Calculated properties

DFT (r2SCAN) run on Li4CaC18As (P3m1) finished: average volume per atom = 10.2 Å³/atom
r2SCAN+rVV10 run on rhombohedral ordered Hg0.8Zn0.2Br2 (R-3m, no. 166) finished: average volume per atom = 28.5 Å³/atom